Q: What does r2SCAN+rVV10 give for YGaBr (yttrium gallium bromide) (P$\bar{3}$m1, no. 164)?
A: The mean atomic volume is 25.7 Å³ per atom.

Q: What does r2SCAN+rVV10 give for NaCaSmBr6 (P-31c)?
A: The mean atomic volume is 32.5 Å³ per atom.

Task: estimate the r2SCAN meta-GGA result for ScGaS$_{2}$ (scandium gallium sulfide) (P6$_{3}$/mmc, no. 194).
Answer: mean atomic volume 21.0 Å³ per atom

Task: estimate the r2SCAN meta-GGA result for Y$_{5}$Zn$_{2}$In intermetallic (I4/mcm, no. 140).
Answer: mean atomic volume 26.7 Å³ per atom

Task: estimate the r2SCAN meta-GGA result for Ca3CrN4 (Pmn21).
Answer: mean atomic volume 15.5 Å³ per atom

Q: What does r2SCAN meta-GGA give for ScIr$_{4}$Al$_{3}$ intermetallic (P4/mmm, no. 123)?
A: The mean atomic volume is 14.2 Å³ per atom.

Task: estimate the r2SCAN+rVV10 result for IrSe$_{2}$F (P3m1, no. 156).
Answer: mean atomic volume 20.0 Å³ per atom

Q: What does r2SCAN+U+rVV10 give for C$_{12}$H$_{18}$Fe$_{3}$N$_{4}$O$_{18}$ (P$\bar{1}$, no. 2)?
A: The mean atomic volume is 9.1 Å³ per atom.

Task: estimate the r2SCAN meta-GGA result for Rh$_{3}$PdZn$_{4}$ intermetallic (P4/mmm, no. 123).
Answer: mean atomic volume 13.4 Å³ per atom

Q: What does r2SCAN meta-GGA give for Na$_{5}$ErMo$_{4}$O$_{16}$ (sodium erbium molybdenum oxide) (I4$_{1}$/a, no. 88)?
A: The mean atomic volume is 14.0 Å³ per atom.

Task: estimate the r2SCAN meta-GGA result for BaIrGe$_{3}$ (barium iridium germanide) (I4mm, no. 107).
Answer: mean atomic volume 21.3 Å³ per atom

Task: estimate the r2SCAN+rVV10 result for Cs$_{2}$Rb$_{2}$KCuSb$_{2}$ (R$\bar{3}$m, no. 166).
Answer: mean atomic volume 39.8 Å³ per atom